Computed values

(101)-oriented tetragonal Sc<sub>3</sub>GeN surface in P4/mbm, #127, 5.3 Å thin film by GGA-PBEsol -> N(E) within ~0.2 eV of E<sub>F</sub> 0.948 states/eV per atom
rhombohedral Ti<sub>3</sub>VTe<sub>6</sub> in R-3, #148 by HSE (remark: doubtful) -> maximum site-projected spin moment 2.517 Bohr magnetons
tetragonal CoPt<sub>4</sub>Ni<sub>4</sub> in I4/mmm, #139, nickel-site iron, 1 out of 12 by r²SCAN -> substitution energy E<sub>sub</sub> -0.70 eV
tetragonal PbVO<sub>3</sub>, oxygen-site nitrogen (1-fold site), doped with 16.7% nitrogen by HSE -> M<sub>tot</sub> per cell 0.997 Bohr magnetons, maximum site-projected spin moment 0.980 Bohr magnetons